DFT results

| Crystal | Space group | System | Method | Result |
|---|---|---|---|---|
| tetragonal WSi2 | I4/mmm | - | G0W0 from r2SCAN | lifetime of electrons at 2 eV by G0W0 26.1 fs; inelastic mean free path of electrons at 2 eV by G0W0 19.0 nm; inelastic mean free path of electrons at 5 eV by G0W0 4.1 nm; lifetime of holes at 2 eV by G0W0 23.8 fs; inelastic mean free path of holes at 2 eV by G0W0 11.7 nm |
| Ti4Ag3 | I4/mmm | start: r²SCAN | G0W0 from r2SCAN | lifetime of electrons at 2 eV by G0W0 3.7 fs; inelastic mean free path of electrons at 2 eV by G0W0 1.2 nm; lifetime of holes at 2 eV by G0W0 4.4 fs; inelastic mean free path of holes at 2 eV by G0W0 1.5 nm; inelastic mean free path of electrons at 5 eV by G0W0 0.6 nm |